Simulation summary

Q: What does DFT (r2SCAN) give for an O atom (bonded to 2 Ga and 1 Zn; to 1 In, 2 Ga and 1 Zn without the defect; 3.11 Å from the defect) at an O vacancy holding one H (charge -1; as H on metal; the missing O was bonded to 2 In and 1 Zn; nearest metals In at 1.6 Å, In at 1.8 Å, Zn at 2.2 Å, Zn at 2.6 Å and In at 3.4 Å) in amorphous InGaZnO4 of low density (5.24 g/cm³) (remark: not checked against measurements; a learned potential made the glass; metals trap two of the electrons, and in HSE06 such forms are almost never as stable as charge +1; without the cell's charged background, about 0.2 eV higher per unit of positive charge; with the core hole its sign may differ)?
A: The initial-state O 1s core-level shift (CLS) from the mean O binding energy in the defect-free film is -0.06 eV and the ΔEB(O 1s, initial state) with respect to the same site in the defect-free cell is 0.14 eV.

Q: What does DFT (r2SCAN) give for an O atom (bonded to 1 In and 3 Zn; 3.10 Å from the defect) at an O vacancy (charge +2; the missing O was bonded to 1 In, 1 Ga and 2 Zn; nearest metals Ga at 1.9 Å, In at 2.4 Å, Zn at 2.4 Å, Zn at 2.9 Å and Zn at 3.0 Å) in a-InGaZnO (In:Ga:Zn = 3:1:2) (remark: not checked against measurements; a learned potential made the glass; includes a lasting rearrangement of the glass; without the cell's charged background, about 0.2 eV higher per unit of positive charge; with the core hole its sign may differ)?
A: The initial-state O 1s core-level shift (CLS) from the mean O binding energy in the defect-free film is 0.25 eV and the ΔEB(O 1s, initial state) with respect to the same site in the defect-free cell is 0.13 eV.

Task: estimate the DFT (r2SCAN) result for an O atom (bonded to 1 In and 3 Zn; 3.20 Å from the defect) at an O vacancy (charge 0; the missing O was bonded to 2 In and 3 Zn; nearest metals Zn at 1.7 Å, In at 2.0 Å, Zn at 2.2 Å, Zn at 2.6 Å and In at 2.6 Å) in amorphous In-Zn oxide (In:Zn = 1:1) (remark: not checked against measurements; a learned potential made the glass; with the core hole its sign may differ).
Answer: initial-state O 1s core-level shift (CLS) from the mean O binding energy in the defect-free film 0.20 eV and ΔEB(O 1s, initial state) with respect to the same site in the defect-free cell -0.10 eV

Task: estimate the DFT (r2SCAN) result for an O atom (bonded to 1 In, 1 Ga and 1 Zn; 3.29 Å from the defect) at an O vacancy (charge +2; the missing O was bonded to 1 In and 2 Zn; nearest metals In at 2.3 Å, Zn at 2.6 Å, Zn at 2.9 Å, Zn at 2.9 Å and Zn at 3.1 Å) in a-InGaZnO (In:Ga:Zn = 1:3:6) (remark: not checked against measurements; a learned potential made the glass; without the cell's charged background, about 0.2 eV higher per unit of positive charge; with the core hole its sign may differ).
Answer: initial-state O 1s core-level shift (CLS) from the mean O binding energy in the defect-free film 0.24 eV and ΔEB(O 1s, initial state) with respect to the same site in the defect-free cell 0.33 eV

Task: estimate the DFT (r2SCAN) result for an O atom (bonded to 4 Zn; 3.37 Å from the defect) at interstitial H (charge +1; as a hydroxyl; nearest metals Zn at 2.5 Å, Zn at 2.5 Å, Zn at 2.6 Å, Zn at 2.6 Å and Zn at 2.6 Å) in indium zinc oxide (amorphous, 1 In per 3 Zn) (remark: not checked against measurements; a learned potential made the glass; includes a lasting rearrangement of the glass; without the cell's charged background, about 0.2 eV higher per unit of positive charge; with the core hole its sign may differ).
Answer: initial-state O 1s core-level shift (CLS) from the mean O binding energy in the defect-free film -0.12 eV and ΔEB(O 1s, initial state) with respect to the same site in the defect-free cell 0.18 eV

Q: What does DFT (r2SCAN) give for an O atom (bonded to 2 Ga and 1 Zn; 2.90 Å from the defect) at interstitial H (charge -1; as a hydroxyl; nearest metals Ga at 2.4 Å, Zn at 2.6 Å, In at 3.0 Å, Ga at 3.1 Å and Zn at 3.3 Å) in a-InGaZnO (In:Ga:Zn = 1:3:2) (remark: not checked against measurements; a learned potential made the glass; metals trap two of the electrons, and in HSE06 such forms are almost never as stable as charge +1; includes a lasting rearrangement of the glass; without the cell's charged background, about 0.2 eV higher per unit of positive charge; with the core hole its sign may differ)?
A: The initial-state O 1s core-level shift (CLS) from the mean O binding energy in the defect-free film is -0.22 eV and the ΔEB(O 1s, initial state) with respect to the same site in the defect-free cell is 0.29 eV.

Q: What does DFT (r2SCAN) give for an O atom (bonded to 4 In; 3.66 Å from the defect) at interstitial H (charge -1; as a hydroxyl; nearest metals Ga at 2.4 Å, In at 2.4 Å, Zn at 2.6 Å, In at 2.8 Å and In at 3.1 Å) in a-InGaZnO (In:Ga:Zn = 10:1:1) (remark: not checked against measurements; a learned potential made the glass; metals trap two of the electrons, and in HSE06 such forms are almost never as stable as charge +1; includes a lasting rearrangement of the glass; without the cell's charged background, about 0.2 eV higher per unit of positive charge; with the core hole its sign may differ)?
A: The initial-state O 1s core-level shift (CLS) from the mean O binding energy in the defect-free film is -0.32 eV and the ΔEB(O 1s, initial state) with respect to the same site in the defect-free cell is -0.06 eV.

Q: What does DFT (r2SCAN) give for an O atom (bonded to 1 In and 2 Ga; 2.60 Å from the defect) at an O vacancy holding one H (charge -1; as H on metal; the missing O was bonded to 3 In and 1 Ga; nearest metals Ga at 1.4 Å, In at 2.0 Å, In at 2.5 Å, In at 3.6 Å and Ga at 3.9 Å) in a-InGaZnO (In:Ga:Zn = 3:1:1) (remark: not checked against measurements; a learned potential made the glass; metals trap two of the electrons, and in HSE06 such forms are almost never as stable as charge +1; without the cell's charged background, about 0.2 eV higher per unit of positive charge; with the core hole its sign may differ)?
A: The initial-state O 1s core-level shift (CLS) from the mean O binding energy in the defect-free film is 0.48 eV and the ΔEB(O 1s, initial state) with respect to the same site in the defect-free cell is -0.04 eV.

Task: estimate the DFT (r2SCAN) result for an O atom (bonded to 3 Ga; 3.93 Å from the defect) at an O vacancy holding two H (charge +2; as one H on metal and a hydroxyl; the missing O was bonded to 4 Ga; nearest metals Ga at 1.8 Å, Ga at 2.0 Å, Ga at 2.2 Å, Ga at 2.2 Å and Ga at 3.3 Å) in indium gallium oxide (amorphous, 1 In per 2 Ga) (remark: not checked against measurements; a learned potential made the glass; without the cell's charged background, about 0.2 eV higher per unit of positive charge; with the core hole its sign may differ).
Answer: initial-state O 1s core-level shift (CLS) from the mean O binding energy in the defect-free film -0.01 eV and ΔEB(O 1s, initial state) with respect to the same site in the defect-free cell 0.02 eV

Q: What does DFT (r2SCAN) give for an O atom (bonded to 3 Ga; 2.96 Å from the defect) at an O vacancy holding two H (charge +2; as one H on metal and a hydroxyl; the missing O was bonded to 3 Ga; nearest metals Ga at 1.8 Å, Ga at 1.9 Å, Ga at 2.2 Å, Ga at 3.4 Å and Ga at 3.7 Å) in amorphous Ga-Zn oxide (Ga:Zn = 5:1) (remark: not checked against measurements; a learned potential made the glass; without the cell's charged background, about 0.2 eV higher per unit of positive charge; with the core hole its sign may differ)?
A: The initial-state O 1s core-level shift (CLS) from the mean O binding energy in the defect-free film is -0.13 eV and the ΔEB(O 1s, initial state) with respect to the same site in the defect-free cell is 0.17 eV.

Q: What does DFT (r2SCAN) give for an O atom (bonded to 2 In and 1 Ga; 3.11 Å from the defect) at an O vacancy holding one H (charge -1; as H on metal; the missing O was bonded to 4 In; nearest metals Ga at 1.6 Å, In at 2.2 Å, In at 2.3 Å, In at 2.6 Å and In at 3.7 Å) in indium gallium oxide (amorphous, 3 In per 1 Ga) (remark: not checked against measurements; a learned potential made the glass; it may ionize in a larger cell; metals trap two of the electrons, and in HSE06 such forms are almost never as stable as charge +1; without the cell's charged background, about 0.2 eV higher per unit of positive charge; with the core hole its sign may differ)?
A: The initial-state O 1s core-level shift (CLS) from the mean O binding energy in the defect-free film is -0.17 eV and the ΔEB(O 1s, initial state) with respect to the same site in the defect-free cell is -0.10 eV.

Q: What does DFT (r2SCAN) give for an O atom (bonded to 1 In and 2 Zn; 2.93 Å from the defect) at interstitial H (charge -1; as H on metal; nearest metals Zn at 1.7 Å, Zn at 1.7 Å, Zn at 2.7 Å, In at 2.9 Å and Zn at 3.0 Å) in a-InGaZnO (In:Ga:Zn = 1:1:2) (remark: not checked against measurements; a learned potential made the glass; usually not the lowest form at this charge; without the cell's charged background, about 0.2 eV higher per unit of positive charge; with the core hole its sign may differ)?
A: The initial-state O 1s core-level shift (CLS) from the mean O binding energy in the defect-free film is -0.59 eV and the ΔEB(O 1s, initial state) with respect to the same site in the defect-free cell is -0.03 eV.